formula  system  method  remark  ¹⁷O quadrupolar coupling constant C_Q [MHz]
amorphous indium gallium zinc oxide with an atomic ratio of In:Ga:Zn = 3:2:1  O atom (bonded to 2 In, 1 Ga and 1 Zn; 3.26 Å from the defect) at an O vacancy (charge 0; the missing O was bonded to 3 In and 1 Ga; nearest metals Ga at 1.6 Å, In at 2.0 Å, In at 2.6 Å, In at 2.6 Å and In at 3.6 Å)  LAK on r2SCAN geometries  such values missed their lab check; a learned potential made the glass  -1.84
amorphous In-Ga mixed oxide with a molar In-to-Ga ratio of 1:1  O atom (bonded to 1 In and 2 Ga; to 2 In and 1 Ga without the defect; 3.58 Å from the defect) at an O vacancy with one H 3.3 Å away (charge -1; as H on metal; the missing O was bonded to 1 In and 2 Ga; the metals nearest to the vacant site are In at 1.5 Å, Ga at 1.7 Å, Ga at 2.7 Å, Ga at 3.5 Å and In at 3.7 Å)  LAK on r2SCAN geometries  such values missed their lab check; a learned potential made the glass; metals trap two of the electrons, and in HSE06 such forms are almost never as stable as charge +1  3.77